Bi$_{2}$Se$_{5}$Si [R$\bar{3}$m]
functional: r2SCAN+rVV10
magnetization M: 0.00 μB per atom

La$_{2}$MgPtSe$_{5}$ [P2$_{1}$/c]
functional: r2SCAN+rVV10
magnetization M: 0.00 μB per atom

Fe$_{2}$GaY$_{6}$ [Immm]
functional: DFT-r2SCAN
magnetization M: 0.00 μB per atom

Ca$_{3}$Ni$_{4}$ [P$\bar{6}$m2]
functional: DFT-r2SCAN
remark: the magnetic order is undecided
magnetization M: 0.11 μB per atom

AgAlO$_{3}$Zn [C2/m]
functional: DFT-r2SCAN
magnetization M: 0.00 μB per atom

MoN$_{4}$SiZn$_{2}$ [Pm]
functional: DFT-r2SCAN
magnetization M: 0.00 μB per atom

In$_{2}$Se$_{4}$Te [I4/m]
functional: r2SCAN+rVV10
magnetization M: 0.00 μB per atom

Fe$_{3}$Rh$_{4}$Sn [Im$\bar{3}$m]
functional: DFT-r2SCAN
magnetization M: 0.00 μB per atom